According to PET-MAD, anharmonic (SCPH), static frequency at 300 K, on a structure that the potential relaxed and DFT didn't, the strontium scandium fluoride SrSc2F8 (No. 121) (temperature: 300) has a static frequency of the lowest Γ-point optical phonon at 300 K from SCPH with a machine-learned potential of 78 cm^-1.